Simulation summary

We ran r2SCAN meta-GGA on neutral antisite gallium on the hafnium sublattice (site 2 of 2) in hexagonal AsGaHf4N2 in P-6m2 (32-atom cell, from the pure elements) and found that its formation enthalpy is 3.1 eV.

We ran PBEsol+D3(BJ) on the (010) surface plane of monoclinic strontium tin sulfide (SrSnS2) in P2_1/m (6.2 Å film) and found that its ionisation energy is 4.1 eV.

We ran PET-MAD-S 1.6 (machine-learned potential) on tetragonal copper indium aluminum sulfide (Cu2InAlS4) in I-42m and found that its softest optical mode frequency at q = 0 (negative if unstable) is 69.50 cm-1.

We ran vdW-DF on a (110)-cut slab of ruthenium cobalt nickel silicide (Ru2Co2NiSi10) (about 9 Å thick (on the ordered crystal's own axes), with Ir for the outermost Co) and found that its average DOS within approximately ±0.2 eV of the Fermi level is 0.336 states/eV per atom.

We ran r2SCAN meta-GGA on the (110) surface of In2SbBi in I-42d (7.0 Å film) and found that its ⟨d_NN⟩ is 2.860 angstrom, its film thickness (nucleus to nucleus) is 5.352 angstrom and its minimum nearest-neighbour distance is 2.830 angstrom.

We ran HSE06 hybrid DFT on the (001) surface plane of orthorhombic intermetallic SrCuSn2 in Cmcm (9.0 Å film) (remark: doubtful: it includes the strain energy of another functional's geometry) and found that its surface energy σ is 0.7 J/m^2.

We ran DFT-LDA on the (11-20) surface plane of trigonal intermetallic Ni2AgIn2 in P3m1 (8.6 Å film) (remark: doubtful: it includes the strain energy of another functional's geometry) and found that its surface energy σ is 1.3 J/m^2.

We ran HSE06 hybrid DFT on LaTeO4F in C2/m and found that its calculated width of the largest electronic gap close to E_F is 5.142 eV and its calculated gap between the highest occupied and lowest unoccupied levels is 5.142 eV.